β-magnesium dichloride, isolated sheet, layer number N = 1
functional: PBE0@PBE
electron affinity: 1.4 eV

TiNbO4 (Cmmm), (100) surface, 13.2 Å film
functional: PBEsol
work function: 4.8 eV

CdGa2S4 (cadmium thiogallate) (#40)
functional: PET-MAD-S 1.6 (machine-learned potential)
G_VRH: 20.70 GPa
E_VRH: 53.46 GPa
maximum zone-centre phonon frequency ω_max of the modelled cell: 384.2 1/cm
VRH Poisson's ratio: 0.291
longitudinal wave velocity of the polycrystalline aggregate: 4.233 km/s
transverse elastic wave velocity in the polycrystal: 2.296 km/s

Ca2SbCl(11-20) (#156), 6.9 Å slab
functional: HSE06@PBE
calculated direct gap E_g,dir: 1.697 eV

ZrV2O6H2 (#164), isolated sheet, layer number N = 1
functional: PBEsol
electron affinity: 5.1 eV

MoSeTe (#186)
functional: LDA
V/N: 22 Å^3/atom

AlAs (aluminum arsenide), (110)-cut slab, approximately 14 Å thick
functional: PBEsol
electron affinity: 4.6 eV

Sn2Ge2Hf3SiO16 (#25)
functional: PBEsol
mean nearest-neighbour (NN) distance of hafnium for a coordination number of 6: 2.062 Å